Crystal, System, Method, Remark, Effective correlation energy U (charge 0) [eV]
H_i near the SiO₂/4H-SiC(112̄0) interface, "depth of 0.1 Å in amorphous SiO₂ from interface 1, 1 C neighbor(s) in charge state +1, 2 Si neighbor(s) in charge state -1", DFT (r2SCAN), one site in one model; its depth differs with its charge; the same calculation in HSE06 missed its lab check, 0.64